With HSE06 on r²SCAN+rVV10 geometries, we obtain for polar orthorhombic Hf<sub>0.5</sub>Zr<sub>0.5</sub>O<sub>2</sub> (space group 29) with cation-site La at 6.25% and compensating O vacancies on 1.56% of the O sublattice ((111) film, 0% biaxial strain, Hf<sub>15</sub>Zr<sub>15</sub>La<sub>2</sub>O<sub>63</sub> SQS cell, homogeneous polarization switching via the tetragonal phase) (remark: the tetragonal structure is distorted) a calculated electronic band gap (at the transition state) of 5.58 eV.
With HSE06 on r²SCAN+rVV10 geometries, we obtain for polar orthorhombic (Pca21) ZrO2 with Al on 12.5% of the cation sites, Ti on 6.25% of the cation sites and compensating vacancies on 3.12% of the O sites (stress-free, one quasi-random Zr26Al4Ti2O62 cell, uniform polarization reversal with the polar and spacer layers swapping roles) a calculated electronic band gap (at the transition state) of 4.70 eV.